Ti6CoSb2 in P-62m, neutral antimony monovacancy, 27-atom cell, from the pure elements by MS1 (remark: doubtful: it includes the strain energy of another functional's geometry) → E_form 4.02 eV
Ga6PAs3Sb2 in C222, neutral arsenic antisite on the gallium site (next to 2 As and 2 Sb), 24-atom cell, from the pure elements by DFT-r2SCAN → E_form 1.88 eV
Sn2Si5C4Ge3 in P1, neutral carbon monovacancy (site 4 of 4), 28-atom cell, from the pure elements by DFT-HSE06 (remark: doubtful: it includes the strain energy of another functional's geometry) → E_form 0.01 eV
VNi14Ge in P4/mmm, neutral nickel monovacancy (site 1 of 5), 32-atom cell, from the pure elements by r²SCAN+rVV10 (remark: doubtful) → E_form 1.42 eV
YCuF6 in R-3, neutral yttrium antisite on the copper site, 32-atom cell, from the pure elements by DFT-PBEsol → E_form -10.38 eV
GeSb2Te4 in Pbam, neutral antimony antisite on the germanium site, 28-atom cell, from the pure elements by r²SCAN+rVV10 → E_form 0.22 eV
Y2Hf2N3 in C2/m, neutral N vacancy (next to 3 Hf and 3 Y), 35-atom cell, from the pure elements by DFT-PBEsol → E_form 4.48 eV
HfTiNi2Cu2Ga2 in P-4m2, neutral titanium monovacancy, 32-atom cell, from the pure elements by DFT-HSE06 (remark: doubtful: it includes the strain energy of another functional's geometry) → E_form 0.38 eV
ScGaAl4N6 in P3m1, neutral aluminum monovacancy (site 4 of 4), 36-atom cell, from the pure elements by DFT-r2SCAN → E_form 9.00 eV
In2Al4N3P3 in P3m1, neutral nitrogen monovacancy (site 2 of 3), 48-atom cell, from the pure elements by PET-OMat-S (machine-learned potential) → E_form 1.90 eV
In3Al5PAs7 in R3m, neutral As vacancy (site 1 of 7), 48-atom cell, from the pure elements by DFT-PBEsol (remark: doubtful: it relaxed to a cell whose proportions differ from the given one's by over 8%) → E_form 3.83 eV
Ge2Si9C in Cm, neutral Ge-on-Si antisite (site 1 of 5), 48-atom cell, from the pure elements by r²SCAN+rVV10 (remark: doubtful: the cell isn't fully relaxed) → E_form 0.24 eV
ordered Sn0.25Si0.25Ge0.5 in P-4m2, neutral germanium antisite on the silicon site, 32-atom cell, from the pure elements by DFT-PBEsol → E_form -0.09 eV
SrZrPd2 in P4/mmm, neutral zirconium monovacancy, 32-atom cell, from the pure elements by DFT-r2SCAN → E_form 2.73 eV
In3Ga3PAs5 in Pm, neutral indium antisite on the gallium site (site 2 of 3), 24-atom cell, from the pure elements by PET-OMat-S (machine-learned potential) → E_form 0.27 eV
MgZn2SeTe2 in P3m1, neutral zinc antisite on the tellurium site (next to 3 Mg and 1 Zn), 24-atom cell, from the pure elements by DFT-HSE06 (remark: doubtful: it includes the strain energy of another functional's geometry) → E_form 4.04 eV
NbCo2Al3 in P4/mmm, neutral niobium antisite on the aluminum site (8-fold site), 24-atom cell, from the pure elements by DFT-PBEsol → E_form 0.87 eV
In3AlN2P2 in P3m1, neutral P vacancy (next to 3 Al and 1 In), 32-atom cell, from the pure elements by MACE-MPA-0 (machine-learned potential) → E_form 3.14 eV
SrIrZnGa in R3m, neutral iridium monovacancy, 32-atom cell, from the pure elements by DFT-HSE06 (remark: doubtful: it includes the strain energy of another functional's geometry) → E_form 1.40 eV
LaCu5 in F-43m, neutral H interstitial, 24-atom cell, La-rich by DFT-r2SCAN → E_form -0.07 eV
Nb4ZnC2P in P-6m2, neutral Nb-on-Zn antisite, 32-atom cell, from the pure elements by DFT-PBEsol → E_form 1.10 eV
HfSn3S3Se5 in P3m1, neutral selenium antisite on the tin site (site 3 of 3), 36-atom cell, from the pure elements by TM (remark: doubtful: it includes the strain energy of another functional's geometry) → E_form 2.21 eV
Pb4Sn2Se3Te3 in P1, neutral Te-on-Se antisite (site 2 of 3), 24-atom cell, from the pure elements by DFT-PBEsol → E_form 0.33 eV
LaTa3O9 in Pnma, neutral lanthanum interstitial, 52-atom cell, from the pure elements by DFT-HSE06 (remark: doubtful: it includes the strain energy of another functional's geometry) → E_form 0.87 eV
Ti2Mo8Ge3Si3 in P1, neutral titanium antisite on the germanium site (next to 2 Ge and 8 Mo), 32-atom cell, from the pure elements by DFT-r2SCAN → E_form 0.71 eV
W3Mo3RuIr in R3, neutral tungsten monovacancy, 32-atom cell, from the pure elements by DFT-PBEsol → E_form 2.59 eV
VAu3 in I4/mmm, neutral V vacancy, 32-atom cell, Au-rich by DFT-r2SCAN → E_form 0.51 eV
Hf5TaRu6 in Immm, neutral tantalum antisite on the hafnium site (site 1 of 3), 24-atom cell, from the pure elements by DFT-PBEsol → E_form 1.03 eV
Mg2ScCu in P4mm, neutral Cu vacancy, 32-atom cell, from the pure elements by DFT-r2SCAN → E_form 1.11 eV
NbPtS3Se in Pm, neutral S vacancy (site 1 of 3), 24-atom cell, from the pure elements by DFT (LDA) (remark: doubtful: it includes the strain energy of another functional's geometry) → E_form 1.91 eV
Mo2Se3Te in R3m, neutral Mo-on-Te antisite, 24-atom cell, from the pure elements by r²SCAN+rVV10 → E_form 4.02 eV
As10Te3 in R-3m, neutral As interstitial, 52-atom cell, As-rich by rVV10 → E_form 2.38 eV